Computed values

Formula; System; Theory; Remark; Result
bare rutile GeO2(110); etch step PF3(g) → F (on 1 Ge) + PF2 (on 1 O) (PF3 breaking its P-F bond), 1.07 nm² cell; r2SCAN+rVV10; "not checked against measurements; sensitive to the slab's thickness"; "adsorption energy before reaction (negative if bound) -0.84 eV; reaction energy (from the separated reactants to the product) -1.51 eV"
GaP; Au incorporated on the Ga sublattice (Au_{Ga}), ground-state structure at each charge state q; HSE06; not checked against measurements; "transition level above the valence band top at a hydrostatic volume change of -1.5% (-1/-2) 1.014 eV; transition level above the valence band top at a hydrostatic volume change of +1.5% (-1/-2) 0.995 eV; transition level above the valence band top at -2% biaxial strain in the (001) plane in the most favourable orientation (-1/-2) 1.015 eV; transition level above the valence band top at +2% biaxial strain in the (001) plane in the most favourable orientation (-1/-2) 0.991 eV; transition level above the valence band top at -1% strain under uniaxial stress along [110] in the most favourable orientation (-1/-2) 0.993 eV; transition level above the valence band top at +1% strain under uniaxial stress along [110] in the most favourable orientation (-1/-2) 1.003 eV"
Zn-O bond-breaking reaction between HF and Zn(OH)(H2O)2-OSn(OH)3 in water (model cluster for oxides of In, Ga, Zn or Sn, including IGZO and ITO); with 3 extra explicit water molecules and 1 M etchant, route where the new group first attaches to the metal; ωB97M-V/SMD//B3LYP-D4; "this method missed its lab check; the metal has fewer neighbors than in many solids, so may react far more easily than its film; the metal may hold too few waters; ωB97M-V's barriers on metals are below measured ones; forms with a further bridge, which can be much lower, were left out"; "gas-phase electronic part of the Gibbs energy barrier at 25 °C -55.8 kJ/mol; continuum solvation part of the Gibbs energy barrier at 25 °C 73.5 kJ/mol; zero-point part of the Gibbs energy barrier at 25 °C 12.9 kJ/mol; thermal enthalpy part of the Gibbs energy barrier at 25 °C -9.4 kJ/mol; entropic (-TΔS) part of the Gibbs energy barrier at 25 °C 20.8 kJ/mol"
near-interface V_O plus H for Al2O3 on In-terminated InAs(001); 0.4 Å into the amorphous Al2O3 from interface 1, the upper cation-terminated (001) face of InAs against Al2O3; HSE06; one site in one model; "net spin moment (charge state 0) 1 μB; length of the H atom's shortest bond, to Al (charge state 0) 1.680 Å; intrinsic atomic orbital (IAO) charge of the H atom (charge state 0) -0.24 e; largest Hirshfeld spin of one atom, on In (charge state 0) 0.36 μB"